First-principles data

Calculations on orthorhombic GaZr$_5$HfSb$_2$ (Amm2) with r2SCAN yield a longest distance from Hf to its first shell of neighbours of 3.330 Å.
With HSE12, we obtain for tetragonal InFe$_6$Sb (P4/mmm) (under biaxial strain of +2.4% in the (001) plane) (remark: doubtful) a volume of 15.0 Å³ per atom.
With PBEsol, we obtain for tetragonal InCoTiHf (P4mm) a density of states within about 0.2 eV of the Fermi level of 1.247 states/eV per atom, a mean Fermi velocity of 1.915 10⁵ m/s, a spin polarisation near the Fermi level of -7.92 % and a largest spin moment on one atom of 0.379 μB.
Calculations on monoclinic NiCo$_7$Ge$_4$ (C2/m) with HSE03 yield a density of states within about 0.4 eV of the Fermi level of 0.233 states/eV per atom, a spin polarisation near the Fermi level of -0.04 % and a largest spin moment on one atom of 1.796 μB.
Calculations on tetragonal Pd$_5$ScSb (P4/mmm) with PET-MAD-S 1.6 (machine-learned potential) yield a shear modulus (Hill average) of 47.53 GPa, a Young's modulus (Hill average) of 126.8 GPa, an elastic constant C11 of 168.0 GPa, an elastic constant C12 of 104.0 GPa, an elastic constant C13 of 107.8 GPa and an elastic constant C33 of 169.6 GPa.
Calculations on monoclinic ScInGe$_2$O$_7$ (C2) (fixed YScGe$_2$O$_7$ cell) with r2SCAN yield a bulk modulus of 130 GPa.
With PET-MAD-S 1.6 (machine-learned potential), we obtain for hexagonal ordered Hf$_{0.125}$Ti$_{0.875}$S (P-6m2) a formation energy of -1.68 eV per atom.
Calculations on rhombohedral MoAsF$_6$ (R-3) with MGGAC yield a hole mass (harmonic mean over directions) of 2.772 m_e and a largest spin moment on one atom of 2.612 μB.
Calculations on tetragonal NiLaAs$_2$ (P4/nmm) (under biaxial strain of +1% in the (001) plane) with PBEsol yield a volume of 19.9 Å³ per atom.
With HISS, we obtain for rhombohedral CuRuW$_2$Nb$_4$ (R-3m) a theoretical band gap of 0.00 eV.
Calculations on trigonal Pb$_2$VTiS$_8$ (P-3m1) (fixed TiVSn$_2$S$_8$ cell) with rVV10 yield a density of states within about 0.4 eV of the Fermi level of 0.436 states/eV per atom, a spin polarisation near the Fermi level of 43.97 % and a largest spin moment on one atom of 1.181 μB.
With HSE06, we obtain for cubic PdRb$_2$H$_6$ (Fm-3m) a volume of 17.5 Å³ per atom.